Computed values

rev-vdW-DF2 gives the reaction Rh(acac)(cod)* → Rh(cod)* + acac* on Rh(111) (acac: acetylacetonate, cod: 1,5-cyclooctadiene) a r(Rh···O) of the scissile bond in the transition structure of 3.06 Å, an imaginary frequency of the transition state (magnitude, rigid slab) of 33 cm⁻¹, a q_ads(TS), net Bader charge of -0.48 e and an E_ZPE(TS) − E_ZPE(IS) of -0.03 eV. transition-state theory on rev-vdW-DF2//r²SCAN+rVV10 predicts that the reaction C4H9S* → C4H8 + SH* at a full inhibitor layer of butanethiol (bound by BuSH → C4H9S* + H*; 0.7 per nm²) on dried a-SiO2 with strained, exposed Si sites and 1.4 free OH/nm² (surface cell area 1.45 nm²) (remark: r2SCAN+rVV10 missed its lab check on layers' densities and losses; one patch of a glass that a learned potential made; the slab has a lower form) has an Arrhenius activation energy of the forward reaction at 250 °C of 2.19 eV, a log10 of the forward reaction rate constant in s⁻¹, T = 250 °C of -6.7 and a log kb (base 10, backward reaction, s⁻¹) at 250 °C of -1.8.